In₂SSe₂ [Cc, No. 9] by DFT (PBEsol) → volume 27.8 Å³/atom
CuFSeSr [P4/nmm, No. 129] by r2SCAN+rVV10 with independent particles and HSE06's gap → electronic permittivity by independent particles 5.32, spread of the onset of absorption between polarisations 0.80 eV, limiting solar efficiency of a film 500 nm thick 9.5 %, absorption coefficient at 589 nm 0.00 per μm
Ba₄PdTe₃ [Im3̄m, No. 229] by r2SCAN+rVV10 → net magnetic moment 0.00 μB/atom
Br₃Cl₃Hg₂Pb [R3, No. 146] by r2SCAN+rVV10 → density 6.08 g/cm³, energy above competing phases 62 meV/atom, cohesive energy 2.28 eV/atom